CaB2C6 in Fmm2 by HSE06 => E_form -0.2 eV/atom